Calculated properties

TiGeSe6 in P-1, No. 2, vanadium incorporated on the Ti sublattice, 1 of 4 replaced
functional: r²SCAN+D3(BJ)
ΔE_sub: 1.39 eV

V2S3 (vanadium(III) sulfide) in P-1, No. 2, Br incorporated on the S sublattice (site 2 of 3), 1 of 18 replaced
functional: r2SCAN meta-GGA
remark: doubtful
ΔE_sub: 0.08 eV

Ag3P11 in Cm, No. 8, Pb incorporated on the P sublattice (site 5 of 7), 1 of 22 replaced
functional: MACE-MPA-0 (machine-learned potential)
ΔE_sub: 0.74 eV

Hg2As3Br in C2/c, No. 15, Ga incorporated on the Hg sublattice, 1 of 12 replaced
functional: r²SCAN+D3(BJ)
remark: doubtful: it includes the strain energy of another functional's geometry
ΔE_sub: 0.25 eV

Zr2N2Te in P-3m1, No. 164, Hf incorporated on the Zr sublattice, 1 of 12 replaced
functional: DFT (PBEsol)
ΔE_sub: 0.05 eV

Mo2SSe2Te, As incorporated on the Se sublattice (site 2 of 2) in a sheet, 1 of 12 replaced
functional: PET-OMat-S (machine-learned potential)
ΔE_sub: 1.05 eV

wolframite indium niobate, Ge incorporated on the Nb sublattice, 1 of 4 replaced
functional: BLYP
remark: doubtful: it includes the strain energy of another functional's geometry
ΔE_sub: 7.38 eV

La3Pd2Si2N3 in I4/mmm, Al substituting for Si, 1 in 10
functional: r2SCAN meta-GGA
ΔE_sub: 0.22 eV

Ti2Rh6B in Fm-3m, Nb substituting for Ti, 1 in 8
functional: SevenNet-0 (machine-learned potential)
ΔE_sub: 0.54 eV

TlPd3H in Pm-3m, No. 221, Pb incorporated on the Tl sublattice, 1 of 7 replaced
functional: rMS-RPBEl
remark: doubtful: it includes the strain energy of another functional's geometry
ΔE_sub: -0.08 eV

Ti3SiN2 in P63/mmc, No. 194, Sn incorporated on the Si sublattice, 1 of 8 replaced
functional: r²SCAN+D3(BJ)-ATM
ΔE_sub: 0.93 eV

Ga4HgSb4Se in Cm, No. 8, Te incorporated on the Sb sublattice (site 4 of 4), 1 of 12 replaced
functional: PET-MAD-S 1.6 (machine-learned potential)
ΔE_sub: -0.08 eV

InZn3Ca2 in Cm, No. 8, Ag incorporated on the In sublattice, 1 of 4 replaced
functional: BEEF-vdW
remark: doubtful: it includes the strain energy of another functional's geometry
ΔE_sub: 0.24 eV

Re3As7 in Im-3m, No. 229, Sb incorporated on the As sublattice (next to 1 As and 3 Re), 1 of 28 replaced
functional: PET-OMat-S (machine-learned potential)
ΔE_sub: 0.51 eV

CdHg3Zn2S6 in P3m1, B substituting for Zn (site 2 of 2), 1 in 6
functional: DFT (PBEsol)
remark: doubtful
ΔE_sub: 2.75 eV

SnCdCu2S2Se2 in Fmm2, No. 42, I incorporated on the Se sublattice, 1 of 8 replaced
functional: r2SCAN meta-GGA
ΔE_sub: 1.02 eV

Hf2Al2Ti2C5 in R-3m, No. 166, Si incorporated on the C sublattice (5-fold site), 1 of 15 replaced
functional: MACE-MPA-0 (machine-learned potential)
remark: doubtful: the cells may differ in a second way, such as a distortion that only some of them made, so their differences needn't come from the stated change
ΔE_sub: 1.14 eV

epsilon-titanium monoxide, Na incorporated on the Ti sublattice (6-fold site), 1 of 18 replaced
functional: r2SCAN meta-GGA
remark: doubtful
ΔE_sub: 1.81 eV

GeSb2Te4 (GST124) in R3m, No. 160, Cd incorporated on the Sb sublattice (site 1 of 2), 1 of 8 replaced
functional: r²SCAN+rVV10
remark: doubtful
ΔE_sub: -0.56 eV

Sr2TeI2 in P-3m1, No. 164, Sb incorporated on the Te sublattice, 1 of 7 replaced
functional: DFT-LDA
remark: doubtful: it includes the strain energy of another functional's geometry
ΔE_sub: 2.64 eV

CdIn2O4 in I41/amd, Ta substituting for Cd, 1 in 4
functional: DFT (PBEsol)
remark: doubtful: two programs disagree under PBEsol
ΔE_sub: -0.94 eV

yuanjiangite (SnAu), vanadium incorporated on the Au sublattice, 1 of 16 replaced
functional: HSE06 hybrid DFT
ΔE_sub: 0.22 eV

GaInSc4N2 in P-6m2, No. 187, Se incorporated on the N sublattice, 1 of 8 replaced
functional: DFT-LDA
remark: doubtful: it includes the strain energy of another functional's geometry
ΔE_sub: 2.89 eV

Li3ClI2 in Imm2, No. 44, Se incorporated on the I sublattice, 1 of 10 replaced
functional: r2SCAN meta-GGA
ΔE_sub: 2.11 eV